{"compound": "HgAsO3", "space_group": "P-31m", "method": "r2SCAN+rVV10", "bulk modulus [GPa]": 107}
{"compound": "AgCd2InS4", "space_group": "Pmn21", "method": "r2SCAN", "bulk modulus [GPa]": 59}
{"compound": "spinel MgRh2O4", "method": "r2SCAN+U", "bulk modulus [GPa]": 188}
{"compound": "TiSn2O6", "space_group": "P-421m", "method": "r2SCAN", "bulk modulus [GPa]": 212}